Simulation summary

1. transition state for the gas-phase protolysis reaction TaBr₄I + HI → TaBr₃I₂ + HBr, on the singlet potential energy surface: ωB97X-D3(BJ) unsigned imaginary frequency ν_i 512 cm-1, total Hirshfeld charge of the reactant 1 fragment -0.04 e
2. first transition state in the aqueous cleavage of the Zn-O bond of Zn(OH)(H2O)2-OIn(OH)2(H2O) (a cluster model of an oxide of In, Ga, Zn or Sn, such as IGZO or ITO) by H3PO4, 3 further explicit waters, etchant at 1 mol/L, a path on which the metal first binds the new group; at this point: Zn-O forms: B3LYP-D4/C-PCM imag. freq. (abs. value) 75 cm-1
3. the transition state of the gas-phase protolysis WOCl4 + HBr → WOBrCl3 + HCl, singlet path: ωB97X-D3(BJ) unsigned imaginary frequency ν_i 340 cm-1, total Hirshfeld charge of the reactant 1 fragment 0.09 e